Within DFT-PBEsol, the (100) surface plane of orthorhombic Zr2Co2Sn [#65] (7.7 Å film) is found to have a density of states within about 0.2 eV of the Fermi level of 0.782 states/eV per atom.
Within DFT-PBEsol, the (101) surface plane of tetragonal Zr4RuRh [#123] (6.2 Å film) is found to have a density of states within about 0.2 eV of the Fermi level of 0.867 states/eV per atom.
The (010) surface plane of orthorhombic La2CoPtGe4 [#38] (10.7 Å film) was studied in DFT (r2SCAN), where its density of states within about 0.2 eV of the Fermi level equals 0.568 states/eV per atom.
Within r2SCAN+SOC, the (001) surface plane of orthorhombic ZrAg4 [#71] (7.3 Å film) is found to have a density of states within about 0.2 eV of the Fermi level of 0.447 states/eV per atom.
Within DFT-PBEsol, a (100) surface slab of VWRu (about 8 Å thick, with Os for the outermost Ru) is found to have a density of states within about 0.2 eV of the Fermi level of 1.005 states/eV per atom.
A (001) surface slab of Ta2W (about 10 Å thick, with Nb for the outermost Ta) was studied in DFT (LDA), where its density of states within about 0.2 eV of the Fermi level equals 1.176 states/eV per atom.
The (001) surface plane of monoclinic Pd2AsSe [#14] (14.2 Å film) was studied in r2SCAN+rVV10, where its density of states within about 0.2 eV of the Fermi level equals 0.473 states/eV per atom.
Within hybrid DFT (HSE06), the (110) surface of Ti3GaC [C2/m] (11.8 Å film) is found to have a density of states within about 0.2 eV of the Fermi level of 0.446 states/eV per atom.
rhombohedral CaSn2Bi2 [#166] was studied in DFT-PBEsol, where its density of states within about 0.2 eV of the Fermi level equals 0.097 states/eV per atom.
The (001) surface plane of epsilon1-tricopper germanide [#59] (13.5 Å film) was studied in DFT-PBEsol, where its density of states within about 0.2 eV of the Fermi level equals 0.295 states/eV per atom.
Within HISS, a (110) surface slab of NbRhAl2 (about 8 Å thick (on the ordered crystal's own axes), with Ru for the outermost Al) is found to have a density of states within about 0.2 eV of the Fermi level of 0.525 states/eV per atom.
Within DFT (r2SCAN), the (101) surface plane of tetragonal Mg5La4Y [#123] (11.4 Å film) is found to have a density of states within about 0.2 eV of the Fermi level of 1.068 states/eV per atom.
The (010) surface of HfNb2TiO8 [Imm2] (10.1 Å film) was studied in DFT (r2SCAN), where its density of states within about 0.2 eV of the Fermi level equals 0.351 states/eV per atom.
The (100) surface plane of layered perovskite SRO214 (5.7 Å film) was studied in DFT (r2SCAN), where its density of states within about 0.2 eV of the Fermi level equals 0.892 states/eV per atom.
Within DFT (r2SCAN), the (11-20) surface plane of hexagonal Sc4InGeC2 [#187] (8.2 Å film) (remark: doubtful) is found to have a density of states within about 0.2 eV of the Fermi level of 0.373 states/eV per atom.
Within WC, the (11-20) surface plane of trigonal La3P2S [#164] (6.3 Å film) is found to have a density of states within about 0.2 eV of the Fermi level of 0.463 states/eV per atom.
The (001) surface of TaV2Ge6 [C222] (19.8 Å film) was studied in DFT (r2SCAN), where its density of states within about 0.2 eV of the Fermi level equals 0.475 states/eV per atom, its spin polarisation near the Fermi level equals 14.85 % and its largest spin moment on one atom equals 2.047 μB.
Within DFT-PBEsol, the (100) surface plane of tetragonal YbCr2Si2 [#139] (3.7 Å film) (remark: doubtful) is found to have a density of states within about 0.2 eV of the Fermi level of 1.556 states/eV per atom.
Within HISS, the (101) surface plane of tetragonal LaSc5Al4 [#123] (13.2 Å film) is found to have a density of states within about 0.2 eV of the Fermi level of 0.586 states/eV per atom.
Within MS-B86bl, the (001) surface plane of orthorhombic SnGe2 [#63] (10.3 Å film, hydrogen-capped) is found to have a density of states within about 0.2 eV of the Fermi level of 0.052 states/eV per atom.
The (110) surface plane of tetragonal Y3AgZn2 [#123] (10.0 Å film) was studied in WC, where its density of states within about 0.2 eV of the Fermi level equals 1.035 states/eV per atom.
Within DFT (r2SCAN), a (010) surface slab of Au3In2Sn (about 8 Å thick (on the ordered crystal's own axes), with Bi for the outermost In) (remark: doubtful) is found to have a density of states within about 0.2 eV of the Fermi level of 0.311 states/eV per atom.
The (110) surface plane of orthorhombic Sr4Ag [#43] (10.4 Å film) was studied in MS-PBEl, where its density of states within about 0.2 eV of the Fermi level equals 0.978 states/eV per atom.
Within r2SCAN+SOC, the (001) surface plane of orthorhombic LuSn2 [#63] (6.4 Å film) is found to have a density of states within about 0.2 eV of the Fermi level of 0.690 states/eV per atom.